Calculated properties

A defect pair of substitutional As and substitutional Pt in diamond cubic silicon (charge 0, spin 1/2, about Cs symmetry, nucleus: Si with 4 Si at 2.35 to 2.39 Å, 3.79 Å from the atom with the most spin, mean of 2 alike) was studied in HSE06, where its local spin population from Voronoi analysis equals 0.023 electrons, its net s-electron spin within the atom's projector augmented-wave sphere equals 0.003 electrons and its spin-up minus spin-down p occupation in the atom's PAW sphere equals 0.008 electrons.